At the HSE06-D3(BJ)//r²SCAN+rVV10 with a ωB97M-V cluster correction level, the reaction B2H6(g) → BH3* + BH3(g) (dissociative adsorption) at the two atoms of one dimer (bare Si and bare Si) on otherwise Br-saturated Si(001)(2×1) (surface cell area 2.36 nm²) (remark: not checked against measurements) shows a pre-reaction adsorption energy, negative when bound of -0.49 eV and a reaction energy from separated reactants to separated products of -0.19 eV.